First-principles data

We ran r2SCAN (VASP) on Li_i at a (4,1)-type SF on the (0001) plane in SiC [No. 186] (4H polytype, Zhdanov numbers counted towards the Si face, charge +1, relative to its lowest site in the bulk on the polar fault's lower-energy side) (remark: not checked against measurements; uncertain by about 0.005 eV from the potential step across the fault) and found that its defect site energy at a distance of 4.1 Å from the central plane of the fault in the anion-face direction (coordination: 4 Si, 6 C) is 1.402 eV, its relative defect energy ΔE at a site with 4 silicon and 6 carbon neighbours, 8.5 Å from the fault mid-plane on the cation-face side is 1.454 eV, its defect site energy at a distance of 9.1 Å from the central plane of the fault in the anion-face direction (coordination: 4 Si, 6 C) is 1.388 eV, its defect site energy at a distance of 9.1 Å from the central plane of the fault in the cation-face direction (coordination: 4 C) is 0.068 eV and its defect site energy at a distance of 11.2 Å from the central plane of the fault in the anion-face direction (coordination: 3 C) is 0.185 eV.
We ran HSE06 on r2SCAN geometries (VASP) on In_Si at the ISF on the (111) plane in Si [No. 227] (charge -1, relative to its site in the bulk) (remark: not checked against measurements) and found that its segregation energy in a hexagonally stacked layer 0.4 Å from the fault centre is -0.106 eV and its segregation energy in a hexagonally stacked layer 2.8 Å from the fault centre is -0.070 eV.
We ran HSE06 on r2SCAN geometries (VASP) on Te_Ge at the ISF on the (111) plane in Ge [No. 227] (charge 0, relative to its site in the bulk) (remark: not checked against measurements; the reference site may not be converged; the charge may not stay on the guest; a lower structure may be missing) and found that its segregation energy in a hexagonally stacked layer 0.4 Å from the fault centre is -0.390 eV and its segregation energy in a hexagonally stacked layer 2.9 Å from the fault centre is -0.078 eV.